Ga-site Hg in ZnGaInO4 in P2/m, #10 (cation-ordered cell, M = 0 μB at charge +1, M = 1 μB at charge 0) was studied in r2SCAN + one-dimensional multiphonon theory with HSE06 coupling (remark: a lower electronic state was found; one charge would lose its carrier to a band; such values missed their lab check badly, and real capture can be far faster), where its direct multiphonon-emission cross section for valence-band hole capture at 300 K, q = 0 equals 2.8e-20 cm².

Within LDA, cubic zinc-blende AlN with 6.25% of the cations substituted by B (cell and ions relaxed to zero stress, single Al45B3N48 SQS cell) (remark: not checked against measurements) is found to have an energy relative to the wurtzite phase of 42.9 meV per formula unit.

Within PBE0-D3(BJ)//ωB97X-D3(BJ), the PbBr + Br⁻ channel of DEA to gaseous PbBr2 (remark: not checked against measurements) is found to have a 0 K thermochemical limit for the reaction of -0.33 eV.

Within RPBE on rescaled r2SCAN geometries, the complex of off-centre F_Mo with one O interstitial in Mo in Im-3m, #229 (108-site supercell, F–O distance 2.87 Å, no shared host neighbors, F coordinated by 5 Mo and O by 4 Mo) (remark: not checked against measurements; may include binding to the vacancy beside F; the interaction reaches far, so further shells and periodic images may matter) is found to have a binding energy (positive for attraction) of 1.281 eV.

Mg in an interstitial position in α-Ga2O3 was studied in r2SCAN with HSE06 band edges (remark: a further charge may be stable; a lower state may be missing), where its highest stable charge state equals 2 e and its lower end of the stable charge-state range equals 0.00 e.

the gas-phase reaction V(NtBu)Me3 → V(NtBu)Me2 + Me was studied in PBE0-D3(BJ), where its BDE at 298 K equals 233.0 kJ/mol and its reaction entropy at a temperature of 298 K and a pressure of 1 bar equals 159 J/(mol K).

Within ωB97M-V//ωB97X-D3(BJ), gaseous MnCp (name: (cyclopentadienyl)manganese) is found to have a Mn 4s weight in the hole orbital created by vertical ionization of 87 %, a residual weight of the vertically ionized orbital after projecting out the occupied free-atom shells of 8 % and an rms radius of the orbital vacated by ionization without geometry relaxation of 1.8 angstrom.

Within rev-vdW-DF2, the reaction AlF* + H* → Al* + HF* on Ru(0001) (remark: this method puts whole depositions too far uphill) is found to have a Δ_rE for separately adsorbed species of 2.43 eV.

The (7 7 -2) facet of Ta in Im-3m, #229 (miscut from (110), without reconstruction) was studied in RPBE on rescaled PBEsol geometries (remark: not checked against measurements), where its work function equals 4.20 eV.

gaseous SiN (name: silicon mononitride) was studied in B2GP-PLYP-D3(BJ)//ωB97X-D3(BJ), where its adiabatic ionization potential equals 9.84 eV and its adiabatic electron affinity E_ea equals 3.15 eV.

bond scission in SiBr3N(CH3)2* yielding SiBr2N(CH3)2* + Br* on hexagonal MoSi2(10-11) terminated by Si atoms was studied in r2SCAN+rVV10//rev-vdW-DF2 (remark: not checked against measurements; the surface itself rearranges), where its Δ_rE for separately adsorbed species equals -1.51 eV.

Within r2SCAN on HSE06 geometries, Si on Hf's site next to interstitial O in monoclinic HfO2 in P21/c (charge -1, spin 1/2, about C1 symmetry, nucleus: O with 1 O at 1.98 Å and 3 Hf at 2.14 to 2.16 Å, with the most spin) (remark: this charge is never the stable one) is found to have a quadrupolar coupling constant χ of oxygen-17 of -5.57 MHz and a site spin magnetisation (Voronoi-cell integration) of 0.444 electrons.

A Si atom (in C2H6Si; bonded to 2 C, and to 2 Ir of the surface) of the adsorbed product of the step SiMe3* → SiMe2* + Me* (earlier: SiMe3(NMe2) dissociates at its bond to NMe2) on bare Ir(111) (coverage 0.98 per nm²) was studied in r2SCAN+rVV10 (remark: the product may have lower forms), where its min. Si-C bond distance equals 1.88 angstrom, its d_max(Si–C) equals 1.89 angstrom, its shortest adsorbate–surface Si–Ir distance equals 2.36 angstrom, its maximum Si–Ir bond distance to the substrate equals 2.37 angstrom and its height above the topmost non-hydrogen atom of the adsorbate-free surface equals 2.0 angstrom.

In-site Mo in ordered In0.125Al0.875N in Cm, #8 (ordered alloy) was studied in r2SCAN with HSE06 band edges (remark: less sure for a partly filled d or f shell; an unsure finite-size correction; the host's gap may be too narrow), where its (+3/+2) level relative to the valence band maximum equals 1.24 eV and its (+3/+2) level's depth below the conduction band minimum equals 3.29 eV.

Within ωB97X-D3(BJ), gaseous FeI2(CO)3⁻ (doublet, anion of: tricarbonyldiiodoiron) is found to have a max. bond angle C-Fe-I of 119 deg and an angle between two Fe–I bonds of 123 deg.

Within LDA, wurtzite-type Al0.67Sc0.33N with boron substituted on 8.33% of the cation sites ((0001) film, in-plane biaxial strain -1%, a single quasi-random Al28Sc16B4N48 configuration) (remark: not checked against measurements) is found to have an a-axis length of 3.197 angstrom and a lattice parameter c of 4.905 angstrom.

Vacancy-trapped oxygen in Zr in P63/mmc, #194 (equilibrium vacancies, 1 bar O2, compound formation excluded) was studied in r2SCAN+rVV10 on rescaled r2SCAN geometries (remark: not checked against measurements; a site further from the vacancy may bind it more; beyond the dilute limit, so only a formal value), where its log₁₀ solubility of O (O/host atomic ratio) at 100 °C equals 46.7, its log₁₀ solubility of O (O/host atomic ratio) at 400 °C equals 24.2 and its log₁₀ solubility of O (O/host atomic ratio) at 800 °C equals 13.9.

Within vdW-DF2, (3-aminopropyl)triethoxysilane adsorbed on bare TiN(100) (intact molecule, surface coverage 0.56 nm^-2) is found to have a shortest N-Ti bond length between adsorbate and surface of 2.37 angstrom.

Within r²SCAN, the undissociated screw dislocation in InAs in F-43m, #216 (dislocation with b = 1/2⟨110⟩ lying along ⟨110⟩, lowest-lying core structure located, periodic dipole model, 21 Å between cores) (remark: the same calculation in HSE06 missed its lab check; a filled level lies in the conduction band, which a lone core would probably empty) is found to have an energy of the highest occupied state above the bulk valence band maximum, for a bulk band gap of 0.08 eV of 0.09 eV and a lowest unoccupied state above the bulk valence band maximum, for a bulk band gap of 0.08 eV of 0.22 eV.

The reaction 1/2 H2(g) → H(surface) on Ni(110) + 11.8 H/nm² (adsorbed on the bare surface) (simulation cell with a 0.68 nm² cross-section parallel to the surface) was studied in rev-vdW-DF2//r2SCAN+rVV10 (remark: r2SCAN+rVV10 missed its lab check; its electronic state is in doubt), where its mean ΔE_rxn from zero up to this coverage equals -0.43 eV and its ΔE_r averaged over the coverage interval starting at 8.8 nm⁻² and ending at this coverage equals -0.48 eV.

The reaction Si-O + NH3 → Si-NH2 + H-O of one molecule with one Si-O bond in amorphous carbon-doped silicon oxide (SiCOH) with a methyl/Si molar ratio of unity (represented by Si22C22O33H66) (in the product formed at one typical bond 1.63 Å long, which had 3 O and 1 C around the attacked silicon and 2 Si around the outgoing oxygen at 148° to the bond) was studied in r2SCAN+rVV10 (remark: the glass is a bond-switching model), where its net atomic charge on the attacked Si (Bader) equals 3.12 e, its QTAIM charge of the leaving O atom equals -1.51 e, its Bader charge on the N atom of the molecule equals -1.58 e and its AIM charge on the hydrogen atom being transferred equals 0.66 e.

Al6 cluster on Ag(111) (without surface reaction) was studied in r2SCAN+rVV10 (remark: this method missed its lab check), where its energy of the heaped or upright form less the flat-lying form equals 0.62 eV.

Within rev-vdW-DF2 on r2SCAN+rVV10 geometries, one CO molecule in SiO2 (amorphous, Si:OH = 6:1, model formula Si36O75H6) (lowest-energy site in one cell, centered 2.81 Å from the nearest atom of the pristine glass, shortest contact C–H 2.15 Å) (remark: not checked against measurements; the glass is a bond-switching model) is found to have a binding energy of the dissolved species in the host (free gas as zero, negative if bound) of -0.26 eV.

Within HSE06, wurtzite AlN with La on 8.33% of the cation sites, with the dopants filling adjacent basal planes in turn (stress-free, Al44La4N48 cell, single domain) (remark: not checked against measurements) is found to have an elastic modulus C11 of 338 GPa, an elastic modulus C12 of 130 GPa, an elastic modulus C13 of 109 GPa, an elastic modulus C33 of 323 GPa and an elastic modulus C44 of 86 GPa.